GGA-PBEsol run on Y5Pd4In (space group P4/mmm), Sr substituting for Y (14-fold site), 1 in 20 (remark: doubtful) finished: substitution energy E_sub = 0.61 eV